Calculated properties

Crystal; Space group; System; Theory; Remark; Result
(001) SnGe2 surface; I41/amd, No. 141; 18.0 Å thick hydrogen-passivated film; HSE06; doubtful: it includes the strain energy of another functional's geometry; surface energy referenced to the bulk and molecular H2 0.459 J m⁻²
Co4ZnSi3; R3, No. 146; neutral antisite zinc on the cobalt sublattice (next to 6 Co, 5 Si and 2 Zn), 32-atom supercell, referenced to the pure elements; r2SCAN; doubtful; E_f 1.2 eV
VFePtPd; I-4m2, No. 119; neutral antisite iron on the palladium sublattice, 32-site supercell; r2SCAN; doubtful; "mean radial displacement of the defect's first coordination shell (positive outward) -0.023 Å; maximum host-atom displacement Δr_max 0.074 Å"
KPbIrH6; P3m1; Sn substituting for Ir, 12.5% Sn; r2SCAN; -; "calculated largest eigenvalue gap in the neighborhood of the Fermi level 1.447 eV; calculated occupied-unoccupied gap 0.000 eV"
reidite (ZrSiO4); -; copper-on-zirconium substitution, 1 of 8 replaced; PBEsol+DMFT; -; "maximum PM-phase persistent d-shell moment 0.653 μB; max. instantaneous d moment 0.930 μB"
(11-20) CaY3 surface; P-6m2, No. 187; slab thickness = 5.4 Å; HSE06; -; calculated E_gap 0.0 eV
Cd2Hg2S3Se; Pm, No. 6; phosphorus-on-selenium substitution, 1 of 4 replaced; vdW-DF2; -; energy of substitution 1.4 eV
(100) Ag8Ge surface; I4/mmm, No. 139; slab thickness = 8.6 Å; r2SCAN+SOC; -; work function Φ 4.2 eV
(010) SrCa2Te3 surface; Immm, No. 71; slab thickness = 12.8 Å; HSE06; -; E_surf 0.3 J m⁻²
(010) BaMgSi surface; Pnma, No. 62; slab thickness = 11.9 Å; PBEsol; -; ionization potential 3.0 eV
Ti7Mn2; C2/m, No. 12; -; r2SCAN+rVV10; -; V/N 15 Å3/atom
Ga3Al3P2As4; Pmm2, No. 25; germanium-on-gallium substitution (next to 3 As and 1 P), 1 of 6 replaced; r2SCAN; -; energy of substitution 1.8 eV
(0001) Mo3InS3 surface; P63/m, No. 176; slab thickness = 6.6 Å; SCAN+rVV10; doubtful: it includes the strain energy of another functional's geometry; E_surf 1.2 J m⁻²
YCuZnAl2; I4mm; neutral Al-on-Y antisite, 25-atom cell, from the pure elements; PBEsol; -; E_f 3.1 eV
Ni2Ge; P63/mmc, No. 194; manganese-on-germanium substitution, 1 of 12 replaced; r2SCAN; -; "N(E) within ~0.4 eV of EF 0.553 states/eV per atom; spin polarization around the Fermi energy -4.86 %; total spin magnetic moment of the cell 5.666 μB; largest local magnetic moment (spin contribution) 3.859 μB"
FrKCl2; R-3m; -; HSE12s+SOC; -; calculated lowest direct band-gap energy E_dir 5.790 eV